In-Sb bond oxidation in an aqueous medium with Br₂ as the oxidizing agent (InSb represented by an InCl₂(H₂O)-SbH₂ cluster), 3 further explicit waters, etchant at 1 mol/L, multistep oxidation by ωB97M-V/SMD//B3LYP-D4 (remark: this method missed its lab check; no saddle was found, so a constrained structure stands in for it; in ωB97M-V/SMD it lies below a neighboring minimum, so is no barrier from that side; includes the metal's uptake of water; the metal may hold too few waters) -> Gibbs energy of the first transition state relative to the separated reactants (Sb-Br forms and Br-Br breaks, 25 °C) 16.8 kJ/mol
aqueous-phase Si-H bond rupture in the silicon model Si(SiH₃)₂F-H by H₃O⁺-driven acid hydrolysis, 3 further explicit waters, etchant at 1 mol/L, associative path by DLPNO-CCSD(T)/CBS//B3LYP-D4 plus ωB97M-V/SMD solvation (remark: this method missed its lab check; no saddle was found, so a constrained structure stands in for it; probably too high, as the hydronium must stay beside the bond) -> Gibbs energy of the first transition state relative to the separated reactants (Si-O forms, 25 °C) 75.8 kJ/mol
acetic-acid-assisted hydrolysis of the Si-O bond in SiF₃-OSiH₃, a cluster model of SiO₂, in aqueous solution, 3 further explicit waters, etchant at 1 mol/L, associative path by LC-ωPBE-D3(BJ)/SMD//B3LYP-D4 (remark: this method missed its lab check; no saddle was found, so a constrained structure stands in for it) -> Gibbs energy of the first transition state relative to the separated reactants (Si-O forms, 25 °C) 28.0 kJ/mol
aqueous Nb-O scission with the HF/H₃O⁺ pair as the etchant (NbO(OH)₂-ONbO(OH)₂ cluster for Nb₂O₅), 3 further explicit waters, etchant at 1 mol/L, its parts already together, a path on which the metal first binds the new group by PBE0-D3(BJ)/SMD//B3LYP-D4 (remark: this method missed its lab check; includes the metal's uptake of water; the metal may hold too few waters; forms with a further bridge, which can be much lower, were left out) -> Gibbs energy of the first transition state relative to the separated reactants (Nb-F forms and H transfer, 25 °C) -6.6 kJ/mol, Gibbs energy of the intermediate relative to the separated reactants (with the bond whole and a new group other than water on the metal, 25 °C) -60.2 kJ/mol, Gibbs energy of the second transition state relative to the separated reactants (Nb-O breaks, 25 °C) -26.4 kJ/mol, Gibbs energy of the product complex relative to the separated reactants (25 °C) -44.6 kJ/mol
the aqueous oxidation of the Si-H bond of Si(SiH3)(PH2)(OH)-H (a cluster model of silicon with phosphorus) by peracetic acid, 3 further explicit waters, etchant at 1 mol/L, multistep oxidation by r2SCAN-D4/SMD//B3LYP-D4 (remark: this method missed its lab check; in ωB97M-V/SMD it lies below a neighboring minimum, so is no barrier from that side) -> Gibbs energy of the first transition state relative to the separated reactants (Si-O forms and H transfer, 25 °C) 55.0 kJ/mol
reaction of the F⁻ anion with SiF₃–NHCH₃ (model compound for SiCN) that cleaves the Si–N linkage in water, 3 further explicit waters, etchant at 1 mol/L, associative path by LC-ωPBE-D3(BJ)/SMD//B3LYP-D4 (remark: this method missed its lab check; no saddle was found, so a constrained structure stands in for it) -> Gibbs energy of the first transition state relative to the separated reactants (Si-F forms, 25 °C) 29.8 kJ/mol
H₂SO₅(aq) oxidation of the Si–C bond of the SiC or SiCO cluster model SiF₃–CH₂SiH₃, 3 further explicit waters, etchant at 1 mol/L, its parts already together, multistep oxidation by ωB97M-V/SMD//B3LYP-D4 (remark: this method missed its lab check; in ωB97M-V/SMD it lies below a neighboring minimum, so is no barrier from that side) -> Gibbs energy of the first transition state relative to the separated reactants (Si-O forms and H transfer, 25 °C) 61.0 kJ/mol
N(CH₃)₄⁺-assisted Si–O cleavage by aqueous OH⁻ in the Si(OH)F₂-OSi(OH)₃ model of SiO₂, 3 further explicit waters, etchant at 1 mol/L, its parts already together, associative path by ωB97M-V/C-PCM//B3LYP-D4 (remark: this method missed its lab check; in ωB97M-V/SMD it lies below a neighboring minimum, so is no barrier from that side) -> Gibbs energy of the first transition state relative to the separated reactants (Si-O forms, 25 °C) -25.8 kJ/mol
acetic-acid cleavage of the Si–N bond in SiF₃–N(SiH₃)₂ (Si3N4 cluster model) in aqueous solution, 3 further explicit waters, etchant at 1 mol/L, associative path by ωB97M-V/SMD//B3LYP-D4 (remark: this method missed its lab check; no saddle was found, so a constrained structure stands in for it) -> Gibbs energy of the first transition state relative to the separated reactants (Si-O forms, 25 °C) 30.7 kJ/mol
aqueous cleavage of the Si-O bond of SiF₂-O in the ring SiF₂O(SiH₂O) (a cluster model of strained SiO₂) by HF with H₃O⁺, 3 further explicit waters, etchant at 1 mol/L, its parts already together, associative path by LC-ωPBE-D3(BJ)/SMD//B3LYP-D4 (remark: this method missed its lab check; in ωB97M-V/SMD it lies below a neighboring minimum, so is no barrier from that side) -> Gibbs energy of the first transition state relative to the separated reactants (Si-F forms and H transfer, 25 °C) 37.6 kJ/mol, Gibbs energy of the second transition state relative to the separated reactants (Si-O breaks and H transfer, 25 °C) -39.8 kJ/mol
Si-Cl bond cleavage in Si(SiH₃)₃-Cl (cluster model of halogen-etched Si) by aqueous HF₂⁻, 6 further explicit waters, etchant at 1 mol/L, associative path by r2SCAN-D4/SMD//B3LYP-D4 (remark: this method missed its lab check; no saddle was found, so a constrained structure stands in for it) -> Gibbs energy of the first transition state relative to the separated reactants (Si-F forms and H transfer, 25 °C) 38.2 kJ/mol, Gibbs energy of the second transition state relative to the separated reactants (Si-Cl breaks, 25 °C) 1.2 kJ/mol
breaking of the Si-N bond by HF₂⁻(aq) in SiN_x modeled as the cluster SiF₃-N(SiH₃)₂, no further explicit waters, etchant at 1 mol/L, associative path by ωB97M-V/SMD//B3LYP-D4 (remark: this method missed its lab check; no saddle was found, so a constrained structure stands in for it; in ωB97M-V/SMD it lies below a neighboring minimum, so is no barrier from that side; with so few waters the separated reactants lie too high, so the etchant seems too reactive) -> Gibbs energy of the first transition state relative to the separated reactants (Si-F forms, 25 °C) 24.4 kJ/mol
the aqueous cleavage of the Ge-Ge bond of Ge(GeH3)(OH)F-GeH3 (a cluster model of germanium) by HF2⁻, 3 further explicit waters, etchant at 1 mol/L, associative path by ωB97M-V/C-PCM//B3LYP-D4 (remark: this method missed its lab check; the vibrations don't confirm a saddle) -> Gibbs energy of the first transition state relative to the separated reactants (Ge-F forms and 2 H transfers, 25 °C) 30.0 kJ/mol
Si-C scission of SiF₃-C₆H₅ by OH⁻ in water, modelling a low-k film before or after plasma exposure, 3 further explicit waters, etchant at 1 mol/L, associative path by r2SCAN-D4/SMD//B3LYP-D4 (remark: this method missed its lab check; no saddle was found, so a constrained structure stands in for it) -> Gibbs energy of the first transition state relative to the separated reactants (Si-O forms and H transfer, 25 °C) 29.1 kJ/mol
H₃PO₄-assisted hydrolysis of the Si–N bond in the silicon oxynitride cluster model Si(OSiH₃)(NH₂)₂-NHSiH₃ in aqueous solution, 3 further explicit waters, etchant at 1 mol/L, associative path by ωB97M-V/C-PCM//B3LYP-D4 (remark: this method missed its lab check; no saddle was found, so a constrained structure stands in for it) -> Gibbs energy of the first transition state relative to the separated reactants (Si-O forms, 25 °C) 14.4 kJ/mol
the aqueous cleavage of the Si-C bond of SiF3-C≡CH (a cluster model of a low-k film, as made or after a plasma) by water, 3 further explicit waters, in pure water, associative path by ωB97M-V/SMD//B3LYP-D4 (remark: this method missed its lab check; no saddle was found, so a constrained structure stands in for it; in ωB97M-V/SMD it lies below a neighboring minimum, so is no barrier from that side) -> Gibbs energy of the first transition state relative to the separated reactants (Si-O forms, 25 °C) 17.9 kJ/mol